| compound | space group | system | method | remark | result |
|---|---|---|---|---|---|
| alpha-quartz SiO2 | P3221 | C on Si's site next to Sn on Si's site, charge +1, C1 symmetry, local vibrational mode: the 2nd highest of 2 | HSE06 at r2SCAN's lattice | its lab check passed, but had no case like this | harmonic vibrational frequency 1529 1/cm |
| (NH2 + H)/Si(100)-(2×1) with one pair on every dimer and all pairs oriented alike along the row | - | band of the rock of NH2 bonded to Si (4 modes per cell) at the reacting site before the step N-H* + MoO2Cl2 → N-MoO2Cl* + HCl, cell area 1.2 nm² | r2SCAN+rVV10 | - | harmonic freq. (intensity-weighted avg.) 863 1/cm; ω_harm (D in place of H) 654 1/cm |